First-principles data

Q: What does r2SCAN+rVV10 give for Fm-3m HfN(100) on F-43m Li2AgSb(110) (remark: this method failed a lab check: work of separation)?
A: The work of separation (WoS) is 1.36 J/m².

Q: What does r2SCAN+rVV10 give for orthorhombic barium titanate (100) with a praseodymium oxytelluride (102) overlayer?
A: The work of separation (WoS) is 1.81 J/m², the shortest interatomic distance across the interface is 1.87 Å and the interface dipole is -0.98 eV.

Task: estimate the r2SCAN+rVV10 result for palladium(111) on top of quartz-structured silica(0001) (remark: this method failed a lab check: a work of adhesion's change between two substrates).
Answer: interfacial cleavage energy 0.41 J/m², interfacial work of adhesion (bounded above by 2γ of the metal) 0.41 J/m² and Young's contact angle 141 deg

Task: estimate the r2SCAN+rVV10 result for P63/mmc SrIn2P2(0001) on P21 HfZrO4(001) [ferroelectric hafnia (100)].
Answer: work of separation (WoS) 1.01 J/m², shortest interatomic distance across the interface 2.19 Å and interface dipole -0.31 eV